Sr-Pd-Au compound Sr2Pd5Au5 (space group Pmmm, No. 47), barium-on-strontium substitution (Ba_Sr) (next to 6 Au and 12 Pd), 1/4 substitution by MACE-MPA-0 (machine-learned potential) -> energy of substitution 0.11 eV
Mg-Ir-Cu-In compound Mg3Ir2CuIn3 (space group P-62m, No. 189), cadmium-on-magnesium substitution (Cd_Mg), 1/9 substitution by DFT-HSE06 -> energy of substitution 0.70 eV